Ge4SSeTe2 in Pm | GLLB-SC (remark: doubtful) | mean electron effective mass 0.36 m_e
Sb2SSeTe, ultrathin sheet | PBE+D3 (remark: doubtful) | electron affinity 4.90 eV
NiPtSe2, ultrathin sheet, 180°-twisted bilayer, Se-on-Ni stacking | PBE+D3(BJ) | calculated band gap 0.00 eV
BeSiCS, sheet, two layers, parallel, S over Be | PBE+D3 (remark: doubtful) | electron affinity 4.77 eV
ordered HfNI0.5Br0.5, ultrathin sheet, 180°-twisted bilayer, I-on-N stacking | r2SCAN+rVV10 (remark: doubtful) | ionization energy 5.63 eV
hexagonal ordered CsCaBr1.5Cl1.5 in P-6m2, superlattice with 1/1 periodicity | DFT (PBE) (remark: doubtful) | hole mass (harmonic mean over directions) 1.769 m_e
PdPtAs4 in P-1, 1 + 1 superlattice | DFT (PBEsol) | hole mass (harmonic mean over directions) 0.758 m_e | shear modulus (Hill average) 47.89 GPa | Young's modulus (Hill average) 123.3 GPa | highest zone-centre vibration of the computed cell 279.9 cm⁻¹ | Poisson's ratio (Hill average) 0.287 | longitudinal speed of sound in a polycrystal 4.330 km/s
trigonal AuTi in P-3m1, superlattice with 4/4 periodicity | DFT (PBE) | density of states within about 0.4 eV of the Fermi level 0.865 states/eV per atom
hexagonal HfSi2C3 in P63mc | PBEsol+SOC | hole mass (harmonic mean over directions) 0.535 m_e
orthorhombic IrNi in Pmmn, superlattice with 2/2 periodicity | DFT (PBEsol) | density of states within about 0.4 eV of the Fermi level 1.360 states/eV per atom
molybdenum diselenide, ultrathin sheet, parallel bilayer, Se-on-Mo stacking | PET-OMat-S+D3(BJ) (machine-learned potential) | binding energy of the two layers 0.523 J/m²
In2GaAlAs4 in P-4m2 | MS2 | calculated band gap 0.65 eV
monoclinic ZnAuCo2 in C2/m | SCAN | density of states within about 0.4 eV of the Fermi level 0.583 states/eV per atom | spin polarisation near the Fermi level -53.23 % | largest spin moment on one atom 1.863 μB
Pt2NiPdGe4 in Pm, 1 + 1 superlattice | DFT (PBE) | density of states within about 0.4 eV of the Fermi level 0.311 states/eV per atom
cubic WMnSrBaO6 in F-43m, superlattice with 1/1 periodicity | r2SCAN meta-GGA | largest spin moment on one atom 4.115 μB
triclinic Ge2SiCAs4O2 in P1, superlattice with 2/2 periodicity | MACE-MPA-0 (machine-learned potential) | formation energy -0.29 eV/atom